First-principles data

[a mean-field microkinetic model on RPBE//rev-vdW-DF2 (worse than guessing on published processes)] PtSi growth on Si-terminated PtSi(011) (unit cell with b < a < c) by thermal ALD with PtCl2(CO)2 dosed first and Si2H6 second, doses: 10 Pa for 2 s then 100 Pa for 10 s, with 5 s purges (remark: this model missed its lab check; growth from the precursor alone may be false; the model has no sink for the precursor's carbon, so any that stays limits growth; some by-products' volatility is assumed; saturation is unsure, as dense layers rebuild the surface; self-limited growth; the amount may depend on the film's assumed reach): net growth per cycle (GPC) of Pt at 400 °C = 4.4 atoms/nm², net growth per cycle (GPC) of Si at 400 °C = 4.4 atoms/nm²